RbIn5Se8 (C2/m) (spin-paired calculation) was studied in r²SCAN, where its density equals 5.31 g/cm³ and its cohesive energy equals 3.13 eV/atom.